We ran DFT-LDA on SiBiTe3 [R-3] and found that its electron band mass is 0.10 m₀.

We ran DFT (PBEsol) on CaSnWO6 [P312] and found that its second-order elastic constant C33 is 100.3 GPa, its second-order elastic constant C44 is 39.69 GPa, its ν_H is 0.301, its polycrystalline longitudinal elastic wave velocity v_l is 5.169 km/s, its shear sound speed (polycrystalline) is 2.757 km/s and its Debye characteristic temperature from elastic data is 387.0 K.

We ran HSE06 hybrid DFT on Cu2InGa [P4/mmm] (on the lattice of Ir2InGa) and found that its N(E) within ~0.2 eV of E_F is 0.255 states/eV per atom and its average Fermi velocity is 11.71 10⁵ m/s.

We ran OFR2 on Co2C (dicobalt carbide) [Pnnm] (-2.4% uniaxial strain along [100]) and found that its N(E) within ~0.2 eV of E_F is 0.883 states/eV per atom, its strain energy per atom is 3.501 meV atom⁻¹ and its uniaxial stress σ (positive in tension) is -4.989 GPa.